bare TiN(100), bis(ethylbenzene)molybdenum adsorbed, 1.16 nm² cell, gas at 10 Pa
functional: transition-state theory on r2SCAN+rVV10
remark: not checked against measurements; a structure isn't fully relaxed
log10 θ_eq of the intact molecule at 250 °C, neglecting reactions: -2.5

clean (110) surface of molybdenum, Mo(CO)6 adsorbed on a full inhibitor layer of CF3COOH (bound by CF3COOH → C2OF3* + O* + ½ H2; 3.9 per nm²), 1.54 nm² supercell, gas pressure 10 Pa
functional: transition-state theory on r2SCAN+rVV10
remark: not checked against measurements; with estimated vibrations
log10 θ_eq of the intact molecule at 250 °C, neglecting reactions: -7.1

beta-Si3N4 (0001) with 6.0 OH and 6.0 NH groups per nm², tetrakis(dimethylamido)hafnium adsorbed on a full inhibitor layer of (dimethylamino)trimethylsilane (bound by SiMe3(NMe2) + H* → SiC3H9* + C2H7N; 2.0 per nm²), less one molecule per cell,, 1.50 nm² supercell, gas pressure 10 Pa
functional: transition-state theory on optB88-vdW//r2SCAN+rVV10
remark: not checked against measurements; the slab has a lower form; with estimated vibrations
log10 θ_eq of the intact molecule at 250 °C, neglecting reactions: -1.1

amorphous Al2O3 with 7.2 OH per nm², Mo(CO)6 adsorbed on a full inhibitor layer of butyl(dimethylamino)dimethylsilane (bound by SiMe2(nBu)(NMe2) + H* → SiC6H15* + C2H7N; 2.7 per nm²), 1.11 nm² cell, gas at 10 Pa
functional: transition-state theory on r2SCAN+rVV10
remark: not checked against measurements; one patch of a glass that a learned potential made; the slab has a lower form; with estimated vibrations
log10 θ_eq of the intact molecule at 250 °C, neglecting reactions: -8.7

non-crystalline SiO2 with 4.1 surface OH groups per square nanometer, iodoethane adsorbed, 1.45 nm² supercell, gas pressure 10 Pa
functional: transition-state theory on r2SCAN+rVV10
remark: not checked against measurements; one patch of a glass that a learned potential made; the slab has a lower form
log10 θ_eq of the intact molecule at 250 °C, neglecting reactions: -5.8

clean (110) surface of tungsten, tetrakis(dimethylamido)hafnium adsorbed on a full inhibitor layer of thiophene (bound by thiophene → C4H4S*; 2.7 per nm²), 1.48 nm² supercell, gas pressure 10 Pa
functional: transition-state theory on rev-vdW-DF2//r2SCAN+rVV10
remark: not checked against measurements; with estimated vibrations
log10 θ_eq of the intact molecule at 250 °C, neglecting reactions: -7.9

bare Ru(0001), tetrakis(ethylmethylamido)hafnium adsorbed on a full inhibitor layer of butylphosphonic acid (bound by BuPO3H2 → PC4H10O3* + ½ H2; 5.7 per nm²), 1.57 nm² cell, gas at 10 Pa
functional: transition-state theory on optB88-vdW//r2SCAN+rVV10
remark: not checked against measurements; the reference layer relaxed to a lower form; with estimated vibrations
log10 θ_eq of the intact molecule at 250 °C, neglecting reactions: -7.5

bare Cu(111), (cyclopentadienyl)tris(dimethylamido)hafnium adsorbed on a full inhibitor layer of 1,2,4-triazole (bound by triazole → C2H2N3* + ½ H2; 5.4 per nm²), 1.48 nm² cell, gas at 10 Pa
functional: transition-state theory on r2SCAN+rVV10
remark: not checked against measurements; with estimated vibrations
log10 θ_eq of the intact molecule at 250 °C, neglecting reactions: -2.2

disordered RuO2 layer on Ru(0001), with 3.8 OH per nm² (a model of ruthenium's native oxide), MoCl5 adsorbed on a full inhibitor layer of bis(dimethylamino)dimethylsilane (bound by SiMe2(NMe2)2 + H* → SiC4H12N* + C2H7N; 1.9 per nm²), 1.57 nm² cell, gas at 10 Pa
functional: transition-state theory on rev-vdW-DF2//r2SCAN+rVV10
remark: not checked against measurements; its electronic state is in doubt; one patch of a glass that a learned potential made; the adsorbed precursor is ionized, so this holds only at about one per cell; with estimated vibrations
log10 θ_eq of the intact molecule at 400 °C, neglecting reactions: -7.8

non-crystalline Ta2O5 with 4.7 surface OH groups per square nanometer, H2 adsorbed on a full inhibitor layer of butanethiol (bound by BuSH + OH* → C4H9S* + H2O; 3.1 per nm²), 1.27 nm² supercell, gas pressure 10 Pa
functional: transition-state theory on optB88-vdW//r2SCAN+rVV10
remark: r2SCAN+rVV10 missed its lab check on layers' densities and losses; one patch of a glass that a learned potential made; the slab has a lower form
log10 θ_eq of the intact molecule at 250 °C, neglecting reactions: -8.5

hydroxylated m-ZrO2(-111) surface (4.5 bridging OH/nm²), tetrakis(dimethylamido)zirconium adsorbed on a full inhibitor layer of (dimethylamino)trimethylsilane (bound by SiMe3(NMe2) + H* → SiC3H9* + C2H7N; 3.0 per nm²), 1.33 nm² supercell, gas pressure 10 Pa
functional: transition-state theory on ωB97M-V//r2SCAN+rVV10
remark: not checked against measurements; with estimated vibrations
log10 θ_eq of the intact molecule at 250 °C, neglecting reactions: -8.2

clean (0001) surface of cobalt, tricarbonyl(trimethylenemethane)ruthenium adsorbed on a full inhibitor layer of bis(dimethylamino)dimethylsilane (bound by SiMe2(NMe2)2 → SiC6H17N2* + ½ H2; 0.7 per nm²), 1.47 nm² supercell, gas pressure 10 Pa
functional: transition-state theory on optB88-vdW//r2SCAN+rVV10
remark: not checked against measurements; with estimated vibrations
log10 θ_eq of the intact molecule at 250 °C, neglecting reactions: 0.0

Si(100)-(2×1), with one OH and one H on each dimer, and every OH on the same side of the row, bis(ethylcyclopentadienyl)ruthenium adsorbed on a full inhibitor layer of (dimethylamino)trimethylsilane (bound by SiMe3(NMe2) + H* → SiC3H9* + C2H7N; 3.4 per nm²), 1.18 nm² cell, gas at 10 Pa
functional: transition-state theory on r2SCAN+rVV10
remark: not checked against measurements; crowded by its periodic images; with estimated vibrations
log10 θ_eq of the intact molecule at 250 °C, neglecting reactions: -8.8

hydroxylated wz-ZnO(0001) slab with a bridging OH surface density of 5.6 nm⁻², tetrakis(dimethylamido)hafnium adsorbed, 1.08 nm² supercell, gas pressure 10 Pa
functional: transition-state theory on r2SCAN+rVV10
remark: not checked against measurements; includes a rearrangement of the surface; the polar slab has an unscreened field
log10 θ_eq of the intact molecule at 250 °C, neglecting reactions: 0.0

non-crystalline HfO2 with 6.7 surface OH groups per square nanometer, methoxo(methyl)bis(methylcyclopentadienyl)hafnium adsorbed on a full inhibitor layer of trimethoxy(propyl)silane (bound by Si(nPr)(OMe)3 + H* → SiC5H13O2* + CH4O; 2.5 per nm²), less one molecule per cell,, 1.19 nm² supercell, gas pressure 10 Pa
functional: transition-state theory on ωB97M-V//r2SCAN+rVV10
remark: not checked against measurements; one patch of a glass that a learned potential made; with estimated vibrations
log10 θ_eq of the intact molecule at 250 °C, neglecting reactions: -3.5

amorphous Si2N2O with surface coverages of 1.7 nm⁻² for NH2, 3.4 nm⁻² for OH and 3.4 nm⁻² for NH, BCl3 adsorbed, 1.18 nm² supercell, gas pressure 10 Pa
functional: transition-state theory on HSE06-D3(BJ)//r2SCAN+rVV10
remark: not checked against measurements; includes a surface proton's move; one patch of a glass that a learned potential made; the slab has a lower form
log10 θ_eq of the intact molecule at 250 °C, neglecting reactions: 0.0

2×1 reconstruction of the Si0.5Ge0.5 (100) surface terminated with one hydrogen per dimerized atom, tetrakis(dimethylamido)hafnium adsorbed, 1.22 nm² supercell, gas pressure 10 Pa
functional: transition-state theory on r2SCAN+rVV10
remark: not checked against measurements; one random arrangement of the alloy
log10 θ_eq of the intact molecule at 250 °C, neglecting reactions: -9.2

wurtzite-structure (B4) CoO(0001) with 5.7 bridging OH per nm², standing in for the native oxide of cobalt, acetylacetone (enol) adsorbed, 1.40 nm² supercell, gas pressure 10 Pa
functional: transition-state theory on r2SCAN+rVV10
remark: not checked against measurements
log10 θ_eq of the intact molecule at 250 °C, neglecting reactions: -5.8

bare Pt(111), H2O adsorbed on a full inhibitor layer of (dimethylamino)trimethylsilane (bound by SiMe3(NMe2) → SiC5H14N* + ½ H2; 1.8 per nm²), 1.67 nm² cell, gas at 10 Pa
functional: transition-state theory on r2SCAN+rVV10
remark: this method missed its lab check on layers' densities and losses
log10 θ_eq of the intact molecule at 250 °C, neglecting reactions: -7.0

bare NiAl(110), MoCl5 adsorbed, 0.92 nm² cell, gas at 10 Pa
functional: transition-state theory on r2SCAN+rVV10
remark: not checked against measurements
log10 θ_eq of the intact molecule at 250 °C, neglecting reactions: 0.0